{"formula": "the aqueous cleavage of the Si-Ge bond of Si(GeH3)F2-GeH3 (a cluster model of SiGe) by HF2⁻", "case": "3 further explicit waters, etchant at 1 mol/L, associative path", "xc": "r2SCAN-D4/SMD//B3LYP-D4", "remark": "this method missed its lab check; B3LYP-D4 and ωB97M-V disagree, so the saddle may be misplaced; ωB97M-V's barriers for Ge and SiGe are far above those from measured etch rates", "Gibbs energy barrier at 25 °C (largest rise from the reactants or any minimum reached first) [kJ/mol]": 30.9, "log10 of the Eyring rate per bond in s⁻¹ (25 °C, 1 mol/L of etchant)": 7.4}
{"formula": "surface reaction Al(CH3CH(CH2)CH3)3Cl(ads) → Al(CH3CH(CH2)CH3)2Cl(ads) + CH3CH(CH2)CH3(ads) on NiAl(110) with mixed Al/Ni termination", "xc": "rev-vdW-DF2", "remark": "this method puts whole depositions too far uphill", "reaction energy (each species adsorbed separately) [eV]": -0.55}
{"formula": "ferroelectric Pca2_1 Hf0.5Zr0.5O2(001) film sandwiched between W(110) electrodes under short-circuit conditions", "case": "8 cation planes thick, ordered alloy, bcc W strained to fit the film, abrupt single-domain model, polarization counted from cubic fluorite, with 1 O removed for each outermost cation at its top interface, polarized toward the top interface", "xc": "PBEsol with a finer k-mesh on r2SCAN+rVV10 geometries", "remark": "not checked against measurements; includes any change in the interface's reconstruction", "energy change from the stoichiometric interface (relative to O2 at 0 K, uncorrected) [eV per O removed]": 4.60}
{"formula": "pristine Cu(111)", "case": "one impact of a neutral 50 eV Ar atom, incident along the normal, on a line that passes 0.71 Å from Cu at the top and 1.90 Å from Cu at the top, slab at 0 K", "xc": "RPBE molecular dynamics", "remark": "not checked against measurements; one trajectory, not a mean", "number of the slab's bonds left broken": 0.00}
{"formula": "ZrO2 in the polar orthorhombic phase (space group Pca2_1, No. 29) with uncompensated V_O on 4.69% of O sites", "case": "stress-free, Zr32O61 cell, single domain, axis 1 the long one and 3 along the polarization as counted from fluorite", "xc": "HSE06 hybrid DFT", "remark": "not checked against measurements", "piezoelectric constant e33 [C/m²]": -1.87, "piezoelectric constant e31 [C/m²]": -1.67, "piezoelectric constant e32 [C/m²]": -1.70, "piezoelectric constant e15 [C/m²]": -0.27, "piezoelectric constant e24 [C/m²]": 0.63}
{"formula": "HfO2:Ta,N (antipolar Pbca, Ta = 3.12% of cations, N = 1.56% of anions)", "case": "stress-free, one quasi-random Hf31TaO63N cell", "xc": "HSE06 on r2SCAN+rVV10 geometries", "remark": "not checked against measurements", "energy relative to the polar Pca21 phase [meV per formula unit]": -12.4}
{"formula": "isolated system of one neutral neon atom and one neutral copper atom", "case": "lowest electronic state found, relative to the separate atoms", "xc": "scalar-relativistic LDA", "remark": "not checked against measurements", "interaction energy (1.6 Å apart) [eV]": 1.789, "interaction energy (1.8 Å apart) [eV]": 0.669, "interaction energy (2 Å apart) [eV]": 0.254, "interaction energy (2.2 Å apart) [eV]": 0.086, "interaction energy (2.4 Å apart) [eV]": 0.012, "interaction energy (2.6 Å apart) [eV]": -0.020}
{"formula": "LuPd2Si2", "sg": "I4/mmm", "case": "(001) top surface, current along [100], single crystal with fully diffuse surfaces", "xc": "r2SCAN + a Boltzmann size-effect model", "remark": "not checked against measurements; its bulk resistivity comes from a calculation that missed its lab check", "thin-film resistivity at 295 K (5 nm thick) [μΩ cm]": 38.2, "thin-film resistivity at 295 K (10 nm thick) [μΩ cm]": 31.0, "thin-film resistivity at 295 K (20 nm thick) [μΩ cm]": 26.6}
{"formula": "ZnInGaO4 (indium gallium zinc oxide)", "sg": "R3m", "case": "erbium atom occupying a gallium lattice site (Er_{Ga}), ordered model, neutral, 1e20 defects/cm³, 300 K, relaxation-time approximation", "xc": "PBEsol (partly with r2SCAN force constants) + T-matrix and Boltzmann transport", "remark": "the same calculation in r2SCAN missed its lab check; the real, disordered material conducts heat much less well", "phonon frequency (below which 50% of the heat is carried) [THz]": 1.3, "phonon mean free path (below which 50% of the heat is carried) [nm]": 220}
{"formula": "Al(NH3)Cl3(s)", "case": "molecular crystal, space group Pbca, 8 formula units per primitive cell", "xc": "rev-vdW-DF2", "remark": "this method missed its lab check on differences between like compounds", "change in zero-point energy on sublimation [kJ/mol]": -2.5}
{"formula": "amorphous indium zinc oxide with an atomic In:Zn ratio of 1:5", "case": "In atom (bonded to 5 O at 2.04 to 2.60 Å), defect-free, quenched sample 1", "xc": "r2SCAN with semicore states", "remark": "such values missed their lab check, which had only other elements; a learned potential made the glass", "quadrupole coupling C_Q of ¹¹⁵In [MHz]": 320}
{"formula": "sapphire (alumina)", "case": "defect pair of a germanium atom occupying an aluminum lattice site and a carbon atom occupying an aluminum lattice site (Ge_{Al}–C_{Al}), charge +2, C3 symmetry", "xc": "RPBE at r2SCAN's lattice", "mean distance from C to 3 O neighbours (for the defect's C) [Å]": 1.306}
{"formula": "Ge(110) covered with hydrogen except at the reacting site", "case": "band of the antisymmetric Ge-H stretch of GeH3 bonded to Ge (2 modes per cell) at the reacting site before the step GeH3* → GeH* + H2(g) (at two bonded surface atoms (Ge-GeH3 and Ge-H)), 1.4 nm² cell", "xc": "DFT (PBEsol)", "mean length of the stretching bonds [Å]": 1.537}
{"formula": "amorphous In-Zn oxide (In:Zn = 2:1)", "case": "Zn atom (bonded to 4 O at 1.87 to 2.33 Å), defect-free, quenched sample 1", "xc": "r2SCAN with semicore states", "remark": "such values missed their lab check; a learned potential made the glass", "quadrupole coupling C_Q of ⁶⁷Zn [MHz]": 36.8}
{"formula": "Ti(CH3)2Cp2 adsorbed on Si-terminated C54-TiSi2(111) precovered with 17.6 Ti per nm²", "case": "1.82 nm² cell", "xc": "optB88-vdW//rev-vdW-DF2", "remark": "the same calculation in rev-vdW-DF2 missed its lab check on clean surfaces; the program warned about an electronic state; it may split as it lands", "adsorption energy (negative if bound) [eV]": -2.80}
{"formula": "free-standing (001) slab of polar orthorhombic (Pca21) HfO2 with 3 cation layers", "case": "polar axis c, 1×2 cell, with 1 × (O²⁻ added on the positive face and O²⁻ taken off on the negative face) per 52 Å² cell", "xc": "r2SCAN+rVV10", "remark": "not checked against measurements; it may have no barrier to the lower form; only metastable", "mean bond length of O bound to 2 cations (at the polarization's negative face) [Å]": 2.00, "mean Bader charge of O bound to 2 cations (at the polarization's negative face) [e]": -1.23, "mean bond length of O bound to 3 cations (at the polarization's negative face) [Å]": 2.16, "mean Bader charge of O bound to 3 cations (at the polarization's negative face) [e]": -1.33, "mean bond length of O bound to 4 cations (at the polarization's negative face) [Å]": 2.18, "mean Bader charge of O bound to 4 cations (at the polarization's negative face) [e]": -1.35}
{"formula": "an interstitial H2 molecule in amorphous In-Ga-Zn oxide (In:Ga:Zn = 1:1:2)", "xc": "HISS", "remark": "a learned potential made the glass; not checked against measurements", "standard deviation over sites beside voids of the lowest single-hop barrier (charge 0, from H2 to one H on metal and a hydroxyl) [eV]": 0.07, "standard deviation over sites beside voids of the lowest single-hop barrier (charge 0, H2 moves to another place) [eV]": 0.46}
{"formula": "non-crystalline In–Ga–Zn oxide with [In]:[Ga]:[Zn] = 2:1:1", "case": "O atom (neighbours Zn at 1.87 Å (which has 4 O), In at 2.16 Å (6 O), In at 2.25 Å (5 O), In at 2.26 Å (5 O); 2.75 Å from the defect) at an O vacancy (charge +2; the missing O was bonded to 3 In and 1 Zn; nearest metals In at 2.2 Å, In at 2.2 Å, In at 2.4 Å, Zn at 2.9 Å and In at 3.6 Å)", "xc": "HSE06 on r2SCAN geometries", "remark": "such values missed their lab check; a learned potential made the glass; includes a lasting rearrangement of the glass", "quadrupole coupling C_Q of ¹⁷O [MHz]": 0.39, "field-gradient asymmetry η": 0.81}
{"formula": "quartz (silica)", "sg": "P3221", "case": "defect pair of a lithium interstitial defect and a silicon vacancy defect (Li_{i}–v_{Si}), charge -2, spin 1/2, about C1 symmetry, nucleus: O with 1 Si at 1.59 Å and 1 Li at 1.86 Å, 2.32 Å from the atom with the most spin", "xc": "HSE06 hybrid DFT", "remark": "HSE06, which gave the structure, may spread the hole too far", "principal ¹⁷O hyperfine value (smallest in size) [MHz]": -37.9, "principal ¹⁷O hyperfine value (middle in size) [MHz]": -38.6, "principal ¹⁷O hyperfine value (largest in size) [MHz]": -198, "core-polarization part of the isotropic ¹⁷O hyperfine coupling [MHz]": 44.2}
{"formula": "bare Ru(0001)", "case": "reaction [C2H3O2]* + Ru(dmbd)(CO)3 → [C2H3O2]Ru(dmbd)(CO)2* + CO (Ru(dmbd)(CO)3 = tricarbonyl(2,3-dimethylbutadiene)ruthenium) at a full inhibitor layer of acetic acid (bound by AcOH → C2H3O2* + ½ H2; 7.6 per nm²), 1.57 nm² cell", "xc": "rev-vdW-DF2//r2SCAN+rVV10", "remark": "not checked against measurements", "reaction energy (from the separated reactants to the adsorbed products) [eV]": 1.86, "reaction energy (from the separated reactants to the separated products) [eV]": 1.88}
{"formula": "pristine W(110)", "case": "reaction HfCl4 → HfCl3* + Cl* at a full inhibitor layer of (dimethylamino)trimethylsilane (bound by SiMe3(NMe2) → SiC5H14N* + ½ H2; 2.0 per nm²), less one molecule per cell,, 1.48 nm² cell, gas at 10 Pa", "xc": "transition-state theory on optB88-vdW//r2SCAN+rVV10", "remark": "not checked against measurements; the product can fall back, so it assumes a further step that takes 1 s; with estimated vibrations", "log10 of the net rate per site in s⁻¹, ignoring competing reactions (150 °C)": -2.7, "log10 of the net rate per site in s⁻¹, ignoring competing reactions (250 °C)": -2.1, "log10 of the net rate per site in s⁻¹, ignoring competing reactions (350 °C)": -1.7}
{"formula": "gaseous TiHCl2", "case": "name: dichlorohydridotitanium", "xc": "ωB97M-V//ωB97X-D3(BJ)", "remark": "not checked against measurements", "vertical ionization energy [eV]": 9.29, "vertical electron affinity [eV]": 1.55, "adiabatic electron affinity [eV]": 1.90, "anion vertical detachment energy [eV]": 2.25}
{"formula": "β-Si3N4(0001) covered with NH2 (6.0 nm⁻²) and NH (6.0 nm⁻²)", "case": "gain peak (mostly the twist of NH2 bonded to two Si; the higher in wavenumber of 2 such) in the infrared difference spectrum (after less before, reacting groups only, field normal to the surface, 20 cm-1 line width) of the step N-MoF5* + N2H4 → N-MoF4(NHNH2)* + HF (earlier: MoF6 binds at N-H and loses F as HF; one surface proton had also moved), 1.5 nm² cell", "xc": "r2SCAN+rVV10", "remark": "such values missed their lab check in r2SCAN+rVV10; the product may have lower forms", "harmonic wavenumber [cm-1]": 1128}
{"formula": "an O dangling bond (backed by two Al) with added H near the interface of amorphous Al2O3 on monolayer MoS2", "case": "2.0 Å into the amorphous Al2O3 from interface 2", "xc": "HSE06+D3(BJ)", "remark": "one site in one model; the defect moves or rebonds away from this site; a lower structure may be missing; a lower state of another sort isn't counted; not checked against measurements", "binding energy (positive if bound) relative to a free H atom (Fermi level at the VBM of monolayer MoS2) [eV]": 4.97}
{"formula": "tetragonal (P42/nmc) Hf0.5Zr0.5O2 with La on 3.12% of the cation sites, Al on 3.12% of the cation sites and compensating vacancies on 1.56% of the O sites", "case": "stress-free, one quasi-random Hf15Zr15LaAlO63 cell", "xc": "r2SCAN+rVV10", "remark": "not checked against measurements; the tetragonal cell is distorted, and is tetragonal only on average; the cell is held, and may deform if free", "mean optical permittivity": 4.88}
{"formula": "(111) intrinsic stacking fault in a zinc-blende Ga0.75Al0.25Sb random alloy", "case": "without segregation", "xc": "HSE06 on r2SCAN geometries", "remark": "the same calculation in r2SCAN missed its lab check", "fault energy [mJ/m²]": 37.4}
{"formula": "pyridine adsorbed on TiN(111), with a full layer of O in the places of the next N", "case": "coverage 1.08 per nm², intact", "xc": "vdW-DF2", "remark": "an idealized termination; a bond of the surface opens", "shortest bond from adsorbate N to surface Ti [Å]": 2.12}
{"formula": "NH3 adsorbed on the Mo(110) surface precovered with 7.1 × 10^14 F atoms/cm²", "case": "1.12 nm² cell", "xc": "r2SCAN+rVV10//rev-vdW-DF2", "remark": "the same calculation in rev-vdW-DF2 missed its lab check on clean surfaces", "adsorption energy (negative if bound) [eV]": -1.22, "change in adsorption energy from the clean surface (positive if weaker) [eV]": -0.01}
{"formula": "interstitial O atom in the vicinity of the a-HfO2/a-InGaZnO4 interface", "case": "0.5 Å into the amorphous HfO2 from interface 1, bonded to 1 O + 1 Zn at charge +2, bonded to 1 Hf + 1 In + 1 Zn at charge -2", "xc": "HSE06 hybrid DFT", "remark": "one site in one model; its depth differs with its charge", "net spin moment (charge state +1) [μB]": 1, "length of the O atom's shortest bond, to O (charge state +1) [Å]": 1.292, "intrinsic atomic orbital (IAO) charge of the O atom (charge state +1) [e]": -0.29, "largest Hirshfeld spin of one atom, on O (charge state +1) [μB]": 0.49}
{"formula": "amorphous TaN with one added Mo atom", "case": "relaxed from the largest voids, mean over sites", "xc": "RPBE on r2SCAN geometries", "remark": "the same calculation in r2SCAN missed its lab check; a learned potential made the glass; the glass settled further at some sites; single hops understate the barrier to diffusion", "barrier of the easiest single hop [eV]": 1.72, "solution energy at the easiest hop's saddle (against bulk Mo) [eV]": 2.71}
{"formula": "TaSi2 (tantalum disilicide)", "sg": "P6222", "case": "vacancy-mediated silver diffusion, on Ta's site, paired with a vacancy of Ta", "xc": "RPBE on r2SCAN geometries", "remark": "not checked against measurements; an upper bound; a lower path may be missing; activation energies built on it missed their lab check", "migration barrier (in all three dimensions) [eV]": 5.30, "top of the highest hop in which the guest moves (above the lowest guest-vacancy pair) [eV]": 3.66}
{"formula": "Al(C2H5)3Cl* → Al(C2H5)3* + Cl* on the Al-terminated θ-CuAl2(001) surface", "xc": "rev-vdW-DF2", "remark": "this method missed its lab check; the saddle is mainly another motion than the bond's breaking", "activation barrier from the adsorbed reactant [eV]": 0.41}